Calculated properties

At the PET-OMAD-S (machine-learned potential) level, SrPd2GeP (I4mm) shows a bulk modulus of 97 GPa.